| Compound | Case | Functional | min. d(F–Zr), adsorbate F to surface Zr [Å] |
|---|---|---|---|
| atomic F on bare m-ZrO2 (-111) | coverage of 0.75 × 10¹⁴ cm⁻² | r²SCAN+rVV10 | 2.06 |